Calculated properties

formula, symmetry, case, theory, remark, result, expt.
alpha-SrSiO3, C2/c, +1.2% biaxial strain in the (001) plane, r2SCAN, -, strain energy Es 1.428 meV atom⁻¹; mean in-plane stress σ∥ (positive = tensile) 1.263 GPa, -
PtSSe, C2/m, "+2.4% (100) biaxial strain, out-of-plane dimension fixed", PET-OMat-S+D3(BJ) (machine-learned potential), without LO-TO splitting, maximum zone-center phonon frequency (no LO-TO splitting) 316 cm⁻¹, -
Nb6WAl, Cmmm, -, PBEsol, -, room-temperature resistivity 28.2 μΩ·cm, -
Ag2CdSnS2Se2, Fmm2, -, r2SCAN, -, V/N 26.2 Å3/atom, -
Li2MgGeTe4, I-4, -, PBEsol, -, lowest zone-center optical phonon frequency (negative if imaginary) 35.29 cm⁻¹; average electronic part of the relative permittivity 7.135; orientationally averaged refractive index in the long-wavelength limit 2.671, -
HfZr2Zn3Al6, C2/m, -, PBEsol, -, incompressibility 113 GPa, -
Ta4Nb3Ti, P4/mmm, -, PBEsol, -, V/N 17.4 Å3/atom, -
Cs2CaMgP2, P-4m2, -, PET-MAD-S 1.6 (machine-learned potential), -, G_VRH 16.75 GPa; polycrystalline Young's modulus (Hill) 40.77 GPa; elastic tensor component C11 55.03 GPa; elastic tensor component C12 11.69 GPa; elastic tensor component C13 14.50 GPa; elastic tensor component C33 31.12 GPa, -
ZnPbTe2, P-4m2, -, LDA, -, maximum phonon frequency at Γ (simulation cell) 164.8 cm⁻¹, -
trirutile zinc tantalate, -, +3% [001] uniaxial strain, HSE06, -, calculated Eg^dir 4.368 eV, unstrained ZnTa2O6 (Pbcn): band gap 4.36 eV
In3Al3NP5, P3m1, -, LDA, -, V/N 20.7 Å3/atom, -
SrNi2Si2, I4/mmm, -, r2SCAN, -, "density of electronic states g(E) within roughly 0.2 eV on either side of the Fermi level 0.560 states/eV per atom; isotropically averaged Drude plasma energy 5.429 eV; ħω_p,ab 5.688 eV; free-carrier plasma energy in the c direction 4.869 eV; mean ρ0 × λ over crystal directions 9.899 10⁻¹⁶ Ω m²; in-plane ρ0 × λ (⊥ c) 8.707 10⁻¹⁶ Ω m²", -